Compound	Theory	Remark	Thermodynamic threshold energy at 0 K [eV]
gas-phase dissociative electron attachment e⁻ + Hf(OtBu)4 → Hf(OtBu)3 + OtBu⁻	PBE0-D3(BJ)//ωB97X-D3(BJ)	not checked against measurements	3.41